Computed values

Calculations on tetragonal HoCdMnScO$_{6}$ [P4/nmm] with r2SCAN+U yield a theoretical density of 6.92 g/cm3.
With DFT-HSE06, we obtain for monoclinic AgHf$_{2}$O$_{3}$(BO$_{3}$) [P2$_{1}$/c] a calculated direct gap E$_{g}$^dir of 3.30 eV and a theoretical density of 8.32 g/cm3.
Calculations on Li3YCo2Zr2N6 [Cm] with DFT-r2SCAN yield an E$_{form}$ of -1.0 eV per atom.
With DFT-r2SCAN, we obtain for tetragonal niobium(IV) oxide (NbO$_{2}$) [I4$_{1}$/a] (element: Li) an average binding energy of interstitial Li of 0.87 eV, an average Li insertion potential vs. Li metal of 0.87 V, a volumetric strain ΔV/V$_{0}$ due to filling with Li of 2.8 %, a number of Li atoms inserted per formula unit of 0.25 and an E$_{hull}$ of the Li-filled phase (that phase excluded from the hull) of 91 meV atom⁻¹.
With r2SCAN+rVV10, we obtain for monoclinic Nb$_{2}$SiO$_{7}$ [P2$_{1}$] (no spin) a V/N of 13 Å³ per atom.
With r2SCAN+U, we obtain for orthorhombic CrO(PO$_{4}$) [Ama2] a largest atomic magnetic moment of 0.80 μB, a saturation magnetisation μ_0M_s of 0.00 T and a FM stabilisation energy against the most favourable competing order of -11 meV per magnetic atom.
With DFT-r2SCAN, we obtain for monoclinic VMoC [C2/m] (remark: the magnetic order is undecided) a net magnetization of 0.0 μB per atom.
With DFT-r2SCAN, we obtain for orthorhombic CdBe$_{2}$O$_{3}$ [Pbcn] a net magnetization of 0.0 μB per atom.